1. amorphous HfO2 with 6.7 F per nm², intact adsorbed N2, coverage 0.84 per nm²: r2SCAN on r2SCAN+rVV10 geometries (remark: one small patch, and a learned potential made the glass; the surface is metastable, as it has a lower form) adsorption-induced vacuum level shift ΔE_vac (relative to the surface without adsorbate) -0.24 eV